{"compound": "CdF2 (111)", "system": "reaction Cd* + 2 F* + H2(g) → Cd vacancy + CdHF(g) + HF(g) at a top Cd atom (originally bonded to 7 F), A = 1.50 nm² per surface cell", "method": "HSE06-D3(BJ)//r2SCAN+rVV10", "remark": "r2SCAN+rVV10 missed its lab check on which materials etch", "overall reaction energy, normalised to the number of atoms removed [eV]": 4.03}
{"compound": "MnCl2 bulk phase", "space_group": "R-3m", "system": "etch reaction MnCl2(s) + C2H6(g) → MnCl(C2H5)(g) + HCl(g)", "method": "RPBE//r2SCAN+rVV10", "remark": "only r2SCAN+rVV10 has a lab check's verdict", "overall reaction energy, normalised to the number of atoms removed [eV]": 2.98}
{"compound": "Ni_i in amorphous Ta2O5", "system": "in the 0 charge state, mean over the most stable site of each cell", "method": "r2SCAN", "remark": "this method missed its lab check; a learned potential made the glass", "nearest-neighbor distance of Ni [Å]": 1.85}
{"compound": "B-doped diamond (Fd-3m) with [B] = 5.5×10²¹ cm⁻³ (3.12 at.% on C sites)", "system": "periodic dopants in charge state q = 0, undoped lattice parameters from r2SCAN, w/o SOC", "method": "LAK on r2SCAN geometries", "remark": "not checked against measurements", "Fermi level position below the VBM in a rigid-band model of the undoped host with the same number of holes [eV]": 0.835, "N(E_F) of the undoped host with rigid bands at the same hole concentration [per eV per cm³]": 1.1e+22}
{"compound": "monoclinic zirconium(IV) oxide", "space_group": "P2_1/c, No. 14", "system": "Cd_Zr, charge -1, spin 1/2, about C1 symmetry, nucleus: Zr with 7 O at 2.06 to 2.29 Å, 2.15 Å from the atom with the most spin", "method": "HSE06", "remark": "this charge is never the stable one; the isotropic part lacks core polarization", "axial hyperfine parameter b of ⁹¹Zr (defined by A∥ = a + 2b) [MHz]": 0.61}
{"compound": "C (carbon)", "space_group": "Fd-3m, No. 227", "system": "Ge_C–Mg_C pair, lowest-energy configuration for each charge state", "method": "HSE06", "(+1/0) level relative to the valence band maximum [eV]": 0.47, "pressure derivative of the (+1/0) level position above the valence-band maximum [meV/GPa]": -2, "∂(E_CBM − ε(+1/0))/∂P [meV/GPa]": 7}
{"compound": "Hf0.5Zr0.5O2/SiO2 bilayer on (001) silicon", "system": "Si atom (bonded to 4 O at 1.59 to 1.77 Å; 2.9 Å from the defect's centre; 1.5 Å into the amorphous SiO2 from the Si/SiO2 interface at the channel's lower face) at an O vacancy (charge +2; 2.3 Å into the amorphous SiO2 from the SiO2/Hf0.5Zr0.5O2 interface nearest the channel's lower face) in a stack", "method": "PBEsol ΔSCF on HSE06 geometries", "remark": "atoms' shifts narrowly missed their lab check; one small model of the interface; includes a wider rearrangement of the stack; atoms move off their sites; the frozen core made Si's shifts 12% too large in test molecules; includes this model's interface dipole", "Si 2p core-level shift relative to the mean binding energy inside defect-free Si [eV]": 4.01, "initial-state contribution to the Si 2p core-level shift relative to the mean line position inside the defect-free Si [eV]": 2.31, "Si 2p BE shift due to core-hole screening, relative to the mean line inside the Si in the absence of the defect [eV]": 1.70}
{"compound": "sinoite (disilicon dinitride oxide)", "system": "Pd hopping between interstitial positions, path: the lowest for long-range travel along one line, charge 0", "method": "HSE06", "remark": "not checked against measurements", "lowest principal value of the elastic dipole difference, saddle point minus orientation-averaged ground state (positive = expansive) [eV]": 0.5, "intermediate principal value of the saddle-point elastic dipole tensor relative to the orientation-averaged ground state (positive = expansive) [eV]": 3.6, "largest principal value of the saddle-point elastic dipole tensor relative to the orientationally averaged ground-state dipole tensor (positive for lattice expansion) [eV]": 6.5}
{"compound": "a shorted capacitor of polar (Pca21) ZrO2 (001) between IrAl(110) electrodes", "system": "8 cation planes thick, CsCl-type IrAl strained to fit the film, abrupt single-domain model, polarization counted from cubic fluorite, polarized from bottom to top, with one O moved from the film's outermost layer into the electrode at the bottom interface, one per 80 Å², neutral cell", "method": "PBEsol with a finer k-mesh on r2SCAN+rVV10 geometries", "remark": "the same calculation in r2SCAN+rVV10 missed its lab check; an electrode reconstructed", "energy to remove that O from the film and insert it into the electrode [eV]": 2.26}
{"compound": "Cu(CH3N(CH3)CH2C(CH3)O) adsorbed on Al/Cu-terminated η2-CuAl(001) (axes b < c < a)", "method": "optB88-vdW//rev-vdW-DF2", "remark": "the same calculation in rev-vdW-DF2 missed its lab check", "reaction energy of formation from solid copper and the gases CH4, H2O, NH3 and H2 [eV]": 3.03}
{"compound": "initially bare MgO(100), then modified (O replaced by 2 F: 5.7 per nm²)", "system": "recoil ejection of Mg from the surface, kick along the outward normal to the Mg atom, which has 3 Mg-O and 2 Mg-F bonds to the surface and lies 2.27 Å below the highest atom, 1.41 nm² cell at 0 K, one trajectory after a recoil of 13.92 eV", "method": "r2SCAN molecular dynamics", "outward z-displacement of Mg at time 5.19 fs [Å]": 0.54, "outward z-displacement of Mg at time 10.67 fs [Å]": 1.08, "outward z-displacement of Mg at time 15.71 fs [Å]": 1.52, "outward z-displacement of Mg at time 22.75 fs [Å]": 2.05, "outward z-displacement of Mg at time 31.33 fs [Å]": 2.58, "outward z-displacement of Mg at time 39.81 fs [Å]": 3.02}
{"compound": "Si2Cl6* → SiCl2SiCl3* + Cl* over Ni-terminated δ-Ni2Si(100) (axes b < a < c) in the presence of 13.4 Si per nm²", "system": "lateral cell area: 1.05 nm²", "method": "harmonic transition-state theory on RPBE//rev-vdW-DF2", "remark": "the saddle is mainly another motion than the bond's breaking; may be too fast, as any rise to the separated fragments isn't counted; the reactant is unbound in this method, so this means little", "log10 k_f(200 °C) in s⁻¹": 3.1, "log10 k_f(300 °C) in s⁻¹": 4.7, "log10 k_f(400 °C) in s⁻¹": 5.8}